Simulation summary

formula & case & theory & bond length from Sr to the sulfuryl O of the ligand [Å] & r(Sr-OH) [Å] & d$_{min}$(Sr–OH2) [Å] & max. strontium–water bond length r(Sr–O$_{w}$) [Å] \\
\hline
[Sr(SO$_{4}$)(OH)(H$_{2}$O)$_{5}$]⁻(aq) & capped trigonal prismatic, singlet, ligand bound by 1 sulfuryl O; ligand, in any protonation state: sulfate & B3LYP-D4/C-PCM with no outer waters & 2.550 & 2.464 & 2.576 & 2.701 \\